DFT results

TiVSi4 (No. 38), (010) surface, 5.2-Å-thick slab by DFT-PBE => specific surface energy 1.89 J/m2
CdSe (Fm-3m), (110) surface, 6.0 Å film by PET-MAD-S 1.6 (machine-learned potential) => specific surface energy 0.70 J/m2